Computed values

r²SCAN gives Y2NbReN6 in P21 a formation energy from the elements of -1.12 eV atom⁻¹.